First-principles data

Calculations on gaseous CF2ClCF2Cl⁻ (doublet, much stretched, anion of: 1,2-dichlorotetrafluoroethane) with ωB97X-D3(BJ) yield a least positive Hirshfeld charge on one Cl atom of -0.61 e, a most positive Hirshfeld charge on one Cl atom of -0.15 e, a least positive Hirshfeld charge on one C atom of 0.01 e, a most positive Hirshfeld charge on one C atom of 0.10 e, a least positive Hirshfeld charge on one F atom of -0.10 e and a most positive Hirshfeld charge on one F atom of -0.08 e.